[hybrid DFT (HSE06)] RaCoO2Cl (Cmcm): calculated band gap = 3.71 eV